First-principles data

With harmonic transition-state theory on optB88-vdW//rev-vdW-DF2, we obtain for the reaction SiN(CH3)2* + H* → HN(CH3)2* + Si* on Si/Ti-terminated Ti5Si3(0001) (remark: the same calculation in rev-vdW-DF2 missed its lab check on barriers; the program warned about an electronic state; the saddle is only one stage's, and another may be higher; a much lower path may exist; DFT didn't follow the whole path) a lg(kf/s⁻¹) at 200 °C, site-normalised, unit coverages of -12.0, a lg(kf/s⁻¹) at 300 °C, site-normalised, unit coverages of -7.6, a lg(kf/s⁻¹) at 400 °C, site-normalised, unit coverages of -4.4 and a log10 of the site-normalized backward rate constant in s⁻¹ at unit coverages, 300 °C of 4.4. With rev-vdW-DF2//r2SCAN+rVV10, we obtain for the reaction Br* + H* → HBr(g) (recombinative desorption) at neighbouring atoms of two dimers in one row (Ge-Br and Sn-H) on otherwise H-terminated Ge(001)-(2×1) (lateral cell area of 2.56 nm²) (remark: not checked against measurements) an E_rxn to fully separated products of 1.70 eV, a pre-desorption reaction energy (to adsorbed products) of 1.36 eV and an E_des of the gaseous product of 0.34 eV. Calculations on the reaction AlHCl2* → AlHCl* + Cl* on Al-terminated NiAl(100) with harmonic transition-state theory on rev-vdW-DF2 (remark: this method missed its lab check on barriers) yield a decadic logarithm of the forward rate coefficient in s⁻¹ at 200 °C of 10.2, a decadic logarithm of the forward rate coefficient in s⁻¹ at 300 °C of 10.7, a decadic logarithm of the forward rate coefficient in s⁻¹ at 400 °C of 11.1, a log10 of the site-normalized backward rate constant in s⁻¹ at unit coverages, 300 °C of 8.0 and a reactive sticking coefficient at 300 °C (log10) of 0.0. With harmonic transition-state theory on RPBE//rev-vdW-DF2, we obtain for the reaction ScCp2* → Sc(cyclo[CCHCHCHCH])(Cp)* + H* on Sc/Si-terminated ScSi(010) (axes c < a < b) a decadic logarithm of the forward rate coefficient in s⁻¹ at 200 °C of 6.4, a decadic logarithm of the forward rate coefficient in s⁻¹ at 300 °C of 7.6, a decadic logarithm of the forward rate coefficient in s⁻¹ at 400 °C of 8.5 and a log10 of the site-normalized backward rate constant in s⁻¹ at unit coverages, 300 °C of 5.0. Calculations on vacancy-compensated Sc-doped ZrO2 in the antipolar Pbca structure, 12.5% Sc on cation sites, 3.12% V_O on O sites (coherent with the (001) plane of the polar phase at +2% biaxial strain, in its own most stable orientation, one SQS supercell (Zr28Sc4O62)) with r2SCAN+rVV10 (remark: not checked against measurements; the polar phase is strongly distorted) yield an energy relative to the polar o-phase (Pca2_1) film of -13.6 meV per formula unit. Calculations on Sb replacing Si at the coincidence heterointerface of the tetragonal polymorph of MoSi2, (110) face, and the N-terminated (111) face of TiN (substitution at the most compressed Si site, coverage one solute per 0.71 nm², 4 and 9 surface cells matched, relative rotation 0.1°, TiN strained 0.9% and 0.6%) with r2SCAN meta-GGA (remark: not checked against measurements; an idealized interface, with no sites tried inside the TiN) yield a segregation energy relative to a substitutional site in bulk MoSi2 (negative = favorable segregation) of 1.14 eV. With r2SCAN with semicore states, we obtain for an O atom (bonded to 1 In, 1 Ga and 1 Zn at 1.82 to 2.26 Å) in amorphous In-Ga-Zn oxide (In:Ga:Zn = 1:1:2) (defect-free, quenched sample 7) (remark: such values missed their lab check; a learned potential made the glass) a ¹⁷O C_Q of 5.51 MHz. Calculations on AlI3 adsorbed on Al/Sc-terminated Al3Sc(111) precovered with 2.5 (MeCp) per nm² (lateral cell area: 2.03 nm²) with optB88-vdW//rev-vdW-DF2 (remark: the same calculation in rev-vdW-DF2 missed its lab check on clean surfaces; the surface itself rearranges; it may split as it lands; may include a further rebuilding of the surface; the clean surface's cell may differ in width) yield a weakening of adsorption relative to the clean surface (positive if weaker) of 0.90 eV.